Simulation summary

We ran optB88-vdW on an Y_{i}^{×} center in Y3PtAl3Si2 (P-62m) (27-atom cell) and found that its density of states within about 0.4 eV of the Fermi level is 0.416 states/eV per atom.
When L12 Mn3Sb (Pm-3m) is calculated with HSE06, the net moment is 3.09 μB/atom.
We ran PBEsol on RbBrF2 (R-3m) and found that its elastic constant C44 is -0.84 GPa.
We ran r2SCAN on the (101) surface of Ti2Ta2NbRu5 (P4/mmm) (12.0 Å film) and found that its density of states within about 0.2 eV of the Fermi level is 0.680 states/eV per atom.